{"formula": "2-atom copper cluster adsorbed on the (2×1)-reconstructed Si(100) surface passivated by one NH2 and one H per dimer, with all NH2 aligned on one side of the row", "case": "lowest-lying isomer found, unreacted with the support", "xc": "PBEsol", "remark": "the same calculation in r2SCAN+rVV10 missed its lab check; may include a change of the surface itself; an atom lies within the surface; a much lower form may have been missed; rests on an intact structure that is metastable against reacting with the surface", "energy per atom relative to the bulk metal [eV]": 1.24, "E_bind per atom, free-atom reference (positive = stable) [eV]": 2.84}